Compound & Space group & Case & lab value & Functional & Calculated band gap [eV] \\
\hline
La5YAg4 intermetallic & P4/mmm & (101) slab, thickness t = 11.0 Å & - & HSE06 & 0.0 \\
Zn8S2TeSe5 & Pm & - & - & LC-ωPBE & 6.8 \\
Rb2Cu2ZrS4 & C2/m & (010) surface, 5.7 Å film & - & r2SCAN+rVV10 & 0.8 \\
LaScTiRuO6 & R3 & - & - & HSE06 & 2.7 \\
Pd4Co3CuO8 (palladium cobalt copper oxide) & R-3m & - & - & HSE06 & 0.0 \\
RbBS2 & R-3c & - & - & HSE06 & 3.9 \\
ordered Cd0.6Zn0.3Hg0.1Se0.2Te0.8 & Pm & - & - & GW (G₀W₀@PBEsol) & 1.0 \\
TeSe(001) & P2_12_12_1 & thickness t = 11.0 Å & bulk Se0.5Te0.5 (alloy, P3121): optical gap = 0.75 eV (approximate, nominal composition, optical absorption) & HSE06 & 0.0 \\